When AlInGa2N3As [Cm] is calculated with DFT (PBEsol) (remark: doubtful: the gap is so narrow that the bands may be crossed or inverted), the theoretical minimum vertical band gap is 0.087 eV. We ran r²SCAN+D3(BJ) on FrAgCu2Se2 [C2/m] (biaxially strained by -2% in the (010) plane) and found that its static εr is 6.6. When MoPt2Zn [P4/mmm] is calculated with AM05, the formation energy is -0.45 eV per atom. When VSb4 [C2/c] is calculated with DFT (PBEsol), the cell volume per atom is 25.7 Å³ per atom.